r2SCAN+rVV10 predicts that alpha-yttrium disilicate has an E_form of -3.50 eV atom⁻¹. r2SCAN+rVV10 gives barium orthotellurate (Ba3TeO6) in R-3 a volume of 18.5 A^3/atom.